First-principles data

trigonal cesium scandium bismuth hydride (CsScBiH) (space group P3m1)
functional: DFT (r2SCAN)
volume: 35.0 Å³/atom